First-principles data

SCAN run on AgAu4Y [F-43m, cubic] finished: density of states within about 0.4 eV of the Fermi energy = 0.462 states/eV per atom
HSE06 run on Mo4Se5STe2, sheet (remark: doubtful) finished: electron affinity χ = 3.71 eV
PBE0 run on magnesium aluminum oxide spinel [Fd-3m, cubic] finished: calculated largest E_g near the Fermi energy = 8.157 eV, calculated E_LUMO − E_HOMO = 8.157 eV
HSE06@PBE run on AgSrSeF (100) surface [P4/nmm, tetragonal], film thickness 10.5 Å finished: VBM depth below vacuum = 4.46 eV